Relaxed structures from a DFT study of O on N's site next to S on N's site in AlN (P63mc)

They can include metastable forms, forms that only their symmetry keeps from distorting, and reference structures, such as a clean host or a free molecule. Many lattices were held, and may come from another functional. Learned potentials proposed many of the starting structures, and made any amorphous part.

A supercell with the defect (80 Al, 78 N, 1 O and 1 S atoms, charge +1, net moment 1 μB), relaxed in HSE06:
160
Lattice="-12.4285 0 0 6.2142 -5.3817 9.9579 -1.5536 13.4542 0" pbc="T T T"
Al -6.156 1.799 0.001
Al -10.869 4.495 0.002
Al -1.589 4.481 0.008
Al -12.432 7.157 -0.001
Al -6.214 7.193 0.003
Al -7.763 9.874 0.001
Al -4.667 9.855 -0.001
Al -9.317 12.559 0.002
Al -9.107 1.925 0.093
Al -3.077 1.886 0.056
Al -12.428 12.295 0.094
Al -0.397 2.032 0.168
N -10.873 -0.929 1.938
N -7.774 -0.893 1.899
N -4.661 -0.892 1.893
N -1.546 -0.871 1.868
N -9.296 1.806 1.937
N -6.215 1.791 1.899
N -3.136 1.788 1.949
N -10.877 4.48 1.905
N -7.766 4.482 1.898
N -4.661 4.482 1.896
N -1.558 4.494 1.919
N -9.323 7.169 1.896
N -6.212 7.181 1.911
N -3.107 7.175 1.896
N -0.002 7.175 1.9
N -10.875 9.862 1.896
N -7.767 9.866 1.91
N -4.658 9.873 1.906
N -1.555 9.867 1.893
N -0.008 1.804 1.984
Al -10.867 0.896 2.494
Al -7.75 0.892 2.516
Al -4.678 0.893 2.511
Al -1.574 0.909 2.537
Al -9.321 3.607 2.518
Al -6.211 3.586 2.492
Al -3.109 3.594 2.511
Al -0.004 3.615 2.538
Al -10.88 6.278 2.486
Al -7.769 6.274 2.475
Al -4.653 6.273 2.479
Al -1.556 6.286 2.496
Al -9.325 8.959 2.475
Al -6.211 8.973 2.491
Al -3.103 8.963 2.48
Al -0.001 8.965 2.487
Al -10.857 11.645 2.514
Al -7.767 11.669 2.472
Al -4.662 11.676 2.472
Al -1.57 11.651 2.512
N -9.318 -1.797 4.4
N -6.216 -1.776 4.366
N -3.099 -1.775 4.365
N -0.01 -1.796 4.396
N -7.766 0.899 4.401
N -4.668 0.896 4.405
N -1.558 0.894 4.417
N 1.557 0.895 4.388
N -9.326 3.588 4.405
N -6.212 3.583 4.391
N -3.104 3.588 4.405
N -0.002 3.598 4.42
N -7.774 6.261 4.369
N -4.646 6.267 4.375
N -1.552 6.283 4.398
N 1.547 6.275 4.388
N -9.334 8.958 4.375
N -6.211 8.971 4.421
N -3.091 8.965 4.375
N 0 8.97 4.387
Al -6.211 7.131 4.918
Al -9.322 7.156 4.949
Al -7.8 9.89 4.907
Al -4.621 9.89 4.922
Al -7.768 -0.891 4.98
Al -4.658 -0.895 4.971
Al -1.554 -0.893 4.995
Al 1.549 -0.895 4.974
Al -9.323 1.79 4.986
Al -6.215 1.792 4.994
Al -3.114 1.794 4.991
Al 0.003 1.796 4.982
Al -7.766 4.471 4.978
Al -4.659 4.477 4.981
Al -1.557 4.492 4.994
Al 1.553 4.487 4.993
Al -3.105 7.174 4.976
Al 0 7.177 4.981
Al -1.547 9.863 4.982
Al 1.546 9.864 4.969
N -6.251 -3.571 6.805
N -3.075 -3.57 6.819
N -6.213 7.137 6.815
N 0.014 -3.589 6.883
N 3.117 -3.588 6.875
N -7.772 -0.895 6.869
N -4.653 -0.905 6.868
N -1.551 -0.896 6.886
N 1.543 -0.892 6.865
N -6.215 1.784 6.889
N -3.108 1.792 6.888
N 0 1.798 6.88
N 3.104 1.787 6.882
N -7.766 4.465 6.876
N -4.66 4.477 6.881
N -1.555 4.491 6.891
N 1.554 4.482 6.887
N -9.313 7.15 6.857
N -3.11 7.179 6.883
N 0.005 7.181 6.886
Al -6.215 8.969 7.091
Al -9.322 8.942 7.349
Al -6.216 -1.779 7.446
Al 3.096 -1.778 7.446
Al -7.759 6.252 7.44
Al -3.101 -1.788 7.461
Al 0.003 -1.792 7.468
Al -7.772 0.893 7.476
Al -4.659 0.891 7.471
Al -1.55 0.903 7.467
Al 1.548 0.898 7.468
Al -6.21 3.575 7.468
Al -3.103 3.585 7.469
Al -0.002 3.588 7.47
Al 3.103 3.576 7.465
Al -4.657 6.268 7.454
Al -1.551 6.284 7.472
Al 1.55 6.269 7.459
Al -3.096 8.974 7.456
Al 0.016 8.975 7.478
O 4.625 -4.643 9.228
S -4.768 -4.444 9.348
N -6.215 -1.717 9.33
N 3.056 -1.746 9.327
N -1.507 -4.477 9.365
N 1.623 -4.463 9.381
N -3.077 -1.753 9.366
N -0.005 -1.793 9.37
N -4.653 0.9 9.371
N -1.543 0.915 9.37
N 1.538 0.91 9.37
N 4.649 0.898 9.374
N -6.209 3.574 9.371
N -3.09 3.581 9.371
N -0.003 3.598 9.372
N 3.091 3.572 9.367
N -7.779 6.214 9.351
N -4.641 6.239 9.363
N -1.546 6.293 9.375
N 1.553 6.27 9.363
Al 3.111 7.09 9.946
Al -1.53 -0.86 9.957
Al 1.53 -0.876 9.953
Al -3.102 1.791 9.954
Al 3.098 1.783 9.955
Al -4.64 4.442 9.954
Al 4.646 4.422 9.953
Al 0.012 7.19 9.956
